Simulation summary

At the LDA level, Zr substituting for Ti (next to 8 Al, 1 Ta and 3 Ti) in Ti5TaAl6 (Cmmm) (1 in 15) (remark: doubtful: it includes the strain energy of another functional's geometry) shows a substitutional energy of 0.11 eV. At the HSE06 level, Zr substituting for Hf in Hf2Pd9Sn (P4/mmm) (1 in 4) shows a substitutional energy of 0.18 eV. According to MS-B86bl, a Ni_Fe center in Al6Fe (No. 63) (sublattice concentration 1/4) (remark: doubtful: it includes the strain energy of another functional's geometry) has a substitutional energy of 0.18 eV. According to PBEsol+D3(BJ), a Sn_In center (site 3 of 5) in ordered In0.625Ga0.375P0.5As0.5 (No. 156) (sublattice concentration 1/15) (remark: doubtful: it includes the strain energy of another functional's geometry) has a substitutional energy of 0.66 eV.